First-principles data

mercury(I) bromide (I4/mmm) by r²SCAN+rVV10 → theoretical minimum direct band gap with spin-orbit coupling 2.88 eV
Al₂Ir₂CoMnV₂ (P-4m2) by r²SCAN → magnetic moment per atom 0.1 Bohr magnetons per atom
PtVZr₂N (P4/mmm) by r²SCAN → Vzz(Zr) -11.4 ×10²¹ V/m², η of the EFG at Zr 0.14, absolute value of the nuclear quadrupole coupling constant of zirconium 48.6 MHz, highest pure quadrupole resonance frequency of zirconium 14.5 MHz, Vzz(V) -10.4 ×10²¹ V/m², η of the EFG at V 0.00
YZrNi10 (Pmmm) by r²SCAN → plasma frequency ωp 3.85 eV, √⟨v_F²⟩ 3.26 ×10⁵ m/s, λ × ρ0 12.4 ×10⁻¹⁶ Ω m², minimum plasma energy ħω_p 3.43 eV, largest intraband plasma frequency 4.27 eV, product of resistivity and electron mean free path along the most favourable axis 10.1 ×10⁻¹⁶ Ω m²